According to HSE06 hybrid DFT, Cd in an interstitial position in elemental silicon (Si) (charge +1, spin 1/2, about Td symmetry, nucleus: Si with 4 Si at 2.35 Å, 9.73 Å from the atom with the most spin, mean of 12 alike) (remark: this charge is never the stable one; probably depends on the cell's size; the isotropic part lacks core polarization) has an isotropic ²⁹Si hyperfine coupling a of -3.63 MHz and an axial ²⁹Si hyperfine coupling b (A∥ = a + 2b) of -0.28 MHz.